Computed values

Within r2SCAN on HSE06 geometries, substitutional sodium on the gallium site in gallium arsenide (charge -1, spin 1/2, about C3v symmetry, nucleus: As with 3 Ga at 2.40 to 2.41 Å and 1 Na at 2.65 Å, 4.55 Å from the atom with the most spin, mean of 3 alike) (remark: the isotropic part lacks core polarization; in a test radical the isotropic part was over 25% off the all-electron value) is found to have a ⁷⁵As isotropic hyperfine coupling constant a_iso of 9.74 MHz and a ⁷⁵As anisotropic HFCC (A∥ − A_iso)/2 of 6.65 MHz.